Computed values

1. LaRuIrB<sub>2</sub> [I-4m2]: SG4 volume per atom 15.3 Å³/atom
2. Co<sub>2</sub>NiPtCu<sub>6</sub> [Pm]: PBEsol volume per atom 11.5 Å³/atom
3. FeNi6 [I4/mmm]: r²SCAN volume per atom 10.7 Å³/atom
4. ZrMnP [Pnma]: r²SCAN volume per atom 14.8 Å³/atom
5. Na<sub>2</sub>ZnSnS<sub>4</sub> [I-42m]: LDA volume per atom 23.5 Å³/atom
6. AuSnSb [R3]: MACE-MPA-0 (machine-learned potential) volume per atom 26.2 Å³/atom
7. Rb<sub>2</sub>SrZn<sub>2</sub>S<sub>4</sub> [C2/m]: PBEsol volume per atom 25.7 Å³/atom
8. Ni<sub>2</sub>AuCu<sub>8</sub> [C2/m]: EAM (force field) volume per atom 12.1 Å³/atom